Computed values

Ni2HfZrS6 in R3 by r²SCAN+rVV10 → net spin moment 0.00 μ_B/atom
titanium vanadium nitride (TiVN$_{2}$) in Pmmn, (102) face by r²SCAN → γ$_{surf}$ 1.51 J m-2
V$_{3}$W$_{5}$Cu$_{2}$ intermetallic in P4mm by r²SCAN → calculated density 13.89 g/cc, formation energy with respect to competing phases 63 meV per atom, cohesion energy 6.18 eV per atom, N(E$_{F}$) 0.33 per eV per atom
Co2Pd3ZnAl3 in I4mm by r²SCAN → formation energy -0.61 eV per atom
TiFeBe$_{4}$ intermetallic in P-6m2 by r²SCAN → mean atomic volume 10.3 Å³ per atom
N3 O9 Rh1 in R-3c, wavelength: 589 by HSE06 with independent particles, at 589 nm → HSE06 refractive index at 589 nm (for photon energies below the direct gap) 1.72, refractive-index anisotropy Δn at 589 nm from the HSE06 electronic structure (when below the direct energy gap) 0.252
Co2 Sb1 Te1 in P-6m2, (10-10) face by r²SCAN → γ$_{surf}$ 0.78 J m-2
copper nickel aluminum sulfide (Cu$_{3}$Ni$_{2}$Al$_{3}$S$_{8}$) in P1 by r²SCAN → compression modulus 84 GPa
ZrMn2Pd3 in P-3m1 by r²SCAN → mean atomic volume 15.8 Å³ per atom
strontium scandium oxide (Sr$_{2}$Sc$_{2}$O$_{5}$) in Pnma by r²SCAN → computed bandgap energy 3.66 eV
yttrium iron nickel germanide (YFeNi$_{2}$Ge$_{2}$) in P-3m1 by r²SCAN → net spin moment 0.00 μ_B/atom
nickel rhenium oxide (Ni$_{10}$Re$_{2}$O$_{17}$) in P-3 by r²SCAN+U → highest magnetic moment on any atom 1.65 μ_B, net magnetization 0.00 T, FM stabilisation energy against the most favourable competing order -88 meV per magnetic atom